Crystal; Symmetry; System; Theory; Remark; Result
alpha-quartz GeO2; P3121; vacancy of O, net spin 0 μB at charge +2 and 1 μB at charge +1; HISS; "one charge is never the lowest (negative U); one vibration describes it poorly; an unsure charge correction; the carrier changes its orbital on the way; such barriers missed their lab check, and real ones can be far lower"; classical capture barrier from the configuration-coordinate curves (hole capture at charge +1) 0.65 eV
NH₂O⁻ attack on Si(SiH₃)₂(OH)-H (a cluster representing silicon) with Si–H cleavage in water; -; 3 further explicit waters, etchant at 1 mol/L, associative path; r²SCAN-D4/SMD//B3LYP-D4; "this method missed its lab check; the change with temperature is unreliable"; log10 of the Eyring rate per bond in s⁻¹ (80 °C, 1 mol/L of etchant) 5.8
vacancy-compensated N-doped tetragonal HfO₂ (P42/nmc), with N on 3.12% of anion sites and vacancies on 1.56% of O sites; -; clamped to the polar phase's (111) plane at 0% biaxial strain, in its own lowest orientation, Hf32O61N2 cell; r²SCAN+rVV10; "this method missed its lab check; the tetragonal cell is distorted, and is tetragonal only on average"; energy relative to the polar Pca21 film 54.9 meV per formula unit
In-Ga-Zn oxide (amorphous, 2:1:2 metal atomic ratio); -; "Ga atom (with a share of the trapped electrons; neighbours O at 1.94, 1.96 and 1.97 Å; nearest metal Zn at 2.61 Å; 1.34 Å from the defect) at an O vacancy (charge 0; the missing O was bonded to 2 Ga and 1 Zn; nearest metals Ga at 1.3 Å, Zn at 1.9 Å, Ga at 2.7 Å, Zn at 2.8 Å and In at 3.4 Å)"; r2SCAN; "a learned potential made the glass; includes a lasting rearrangement of the glass"; gain of s electrons in the atom's sphere (relative to the same atom without the defect) 0.14
HfSiO4; I41/amd; Si on Hf's site next to Ti on Hf's site, charge -1, spin 1/2, about Cs symmetry, nucleus: O with 1 Si at 1.63 Å, 1 Ti at 1.97 Å and 1 Hf at 2.17 Å, 1.97 Å from the atom with the most spin; HSE06; -; "principal ¹⁷O hyperfine value (smallest in size) 2.40 MHz; principal ¹⁷O hyperfine value (middle in size) 6.82 MHz; principal ¹⁷O hyperfine value (largest in size) 9.56 MHz; core-polarization part of the isotropic ¹⁷O hyperfine coupling 0.23 MHz"
indium zinc oxide (amorphous, 5 In per 1 Zn); -; "O atom (bonded to 3 In; 3.52 Å from the defect) at an O vacancy (charge +2; the missing O was bonded to 2 In and 1 Zn; nearest metals Zn at 2.3 Å, In at 2.3 Å, In at 2.5 Å, Zn at 3.0 Å and Zn at 3.1 Å)"; r2SCAN; "not checked against measurements; a learned potential made the glass; without the cell's charged background, about 0.2 eV higher per unit of positive charge; with the core hole its sign may differ"; "initial-state O 1s binding-energy shift (relative to its element's mean in the defect-free film) -0.43 eV; initial-state O 1s binding-energy shift (relative to the same atom without the defect) 0.13 eV"
OH on S's site in free-standing monolayer WSSe (Janus 2H); -; -; r²SCAN+rVV10; such values missed their lab check; "transition level above valence band (+1/0) 1.35 eV; transition level below conduction band (+1/0) 0.50 eV; transition level relative to the vacuum level (+1/0) -4.31 eV; transition level above valence band (0/-1) 2.08 eV; transition level below conduction band (0/-1) -0.23 eV; transition level relative to the vacuum level (0/-1) -3.58 eV"
reaction Ti(CH3CH(CH3)O)4(g) + 2 Al(CH3)3(g) → TiAl(s) + Al(CH3CH(CH3)O)(CH3)2(g) + 5/6 CH3CH2CH3(g) + 13/6 CH3CHCH2(g) + 1/3 CH3CCH(g) + 3 CO(g) + 6 H2(g); -; -; optB88-vdW//rev-vdW-DF2; this method missed its lab check, putting depositions too far uphill; "electronic reaction energy 10.73 eV; reaction free energy with each gas at 1 bar (200 °C) 2.77 eV; reaction free energy with each gas at 1 bar (300 °C) 1.41 eV; reaction free energy with each gas at 1 bar (400 °C) 0.04 eV"
RuO(OH)₂F₂ + H₂O → RuO(OH)₃F + HF (gas-phase protonolysis); -; -; PW6B95-D3(BJ)//ωB97X-D3(BJ); the same calculation in ωB97M-V missed its lab check on transition metals' reaction enthalpies; reaction enthalpy at 298 K -19.4 kJ/mol
indium gallium oxide (amorphous, 1 In per 2 Ga); -; "O atom (bonded to 2 In and 2 Ga; 2.90 Å from the defect) at an O vacancy (charge 0; the missing O was bonded to 3 Ga; nearest metals Ga at 1.5 Å, Ga at 1.5 Å, Ga at 2.4 Å, Ga at 3.0 Å and Ga at 3.0 Å)"; LAK on r²SCAN geometries; "such values missed their lab check; a learned potential made the glass"; quadrupole coupling C_Q of ¹⁷O 0.88 MHz
Ta2N; P-31m; interstitial B, most stable site, B takes a site of N and pushes that atom out, B next to 6 Ta, host N displaced off the lattice sites, B taken from α-rhombohedral B; r2SCAN; "not checked against measurements; the lowest interstitial has a host atom off its site, which may take a high barrier to reach; in the undisturbed crystal it would dissolve less, bind to vacancies more strongly and perhaps move faster"; solution energy (without zero-point energy) 0.11 eV
solution equilibrium [Fe(H₂O)₆]^3+ + C₆H₁₈N₄ <=> [Fe(C₆H₁₉N₄)(OH)(H₂O)₂]^3+ + 3 H₂O with water as the solvent; -; ligand, in any protonation state: triethylenetetramine; r²SCAN-D4/SMD//B3LYP-D4 with 12 explicit outer waters; "the same calculation in ωB97M-V/SMD missed its lab check; the method's mean absolute error on like measurements is 2.9 log units"; log10 of the binding constant at 25 °C 20.5
the aqueous cleavage of the Si-N bond of Si(NH2)(OH)2-N(SiH3)2 (a cluster model of silicon nitride) by H2F3⁻; -; 3 further explicit waters, etchant at 1 mol/L, associative path; ωB97M-V/C-PCM//B3LYP-D4; "this method missed its lab check; probably overstates the barrier, as another protonated group would leave first; ωB97M-V's Si-N barriers are far below those from measured etch rates"; "Gibbs energy barrier at 25 °C (largest rise from the reactants or any minimum reached first, even off the path) 32.1 kJ/mol; log10 of the Eyring rate per bond in s⁻¹ (25 °C, 1 mol/L of etchant) 7.2"
formation of W(HCOO)(OH)Cl₄ from WOCl₄ and HCOOH via gas-phase addition; -; -; CCSD(T)//ωB97X-D3(BJ); "not checked against measurements; its basis overbinds saddles with such heavy atoms, so the barrier is probably too low"; activation enthalpy at 298 K (from separated reactants, singlet path) 61.2 kJ/mol
alpha-beryllium oxide; -; As incorporated on the O sublattice, neutral, 1 unpaired electron, 1e20 defects/cm³; r²SCAN + T-matrix and Boltzmann transport; "this method missed its lab check; leaves out scattering by the defect's spin or reorientation"; "mean phonon-defect scattering rate from the force-constant change alone (3 THz) 12 ns⁻¹; mean phonon-defect scattering rate from the force-constant change alone (4 THz) 59 ns⁻¹; mean phonon-defect scattering rate from the force-constant change alone (6 THz) 190 ns⁻¹; mean phonon-defect scattering rate from the force-constant change alone (8 THz) 200 ns⁻¹; mean phonon-defect scattering rate from the force-constant change alone (12 THz) 150 ns⁻¹; mean phonon-defect scattering rate from the force-constant change alone (16 THz) 150 ns⁻¹"
α-quartz silica; No. 154; F incorporated on the O sublattice complexed with Hf incorporated on the Si sublattice, net spin 0 μB at charge +1 and 1 μB at charge 0, in a metastable form at charge 0; DD-r²SCAN; "it has rearranged away from the named sites; one charge is never the lowest (negative U)"; "mass-weighted displacement ΔQ between the charge states (+1/0) 17.11 amu^½ Å; largest displacement of an atom between the charge states (+1/0) 1.15 Å"